Within HSE06, Cr5Te6Se2 (C2/m) is found to have a largest local magnetic moment (spin contribution) of 3.375 Bohr magnetons. Within B1WC, a germanium-for-arsenic substitution (site 1 of 2) in AgBa8As5 (I-4) (5% Ge) (remark: doubtful: differences from other cells or methods may come from unequal k-meshes, smearings or other settings) is found to have a largest local magnetic moment (spin contribution) of 0.257 Bohr magnetons.